Calculated properties

Crystal	Symmetry	Method	Remark	Formation energy [eV/atom]
Ca3Ag4In2	C2/m	mBEEF	doubtful: it includes the strain energy of another functional's geometry	-0.4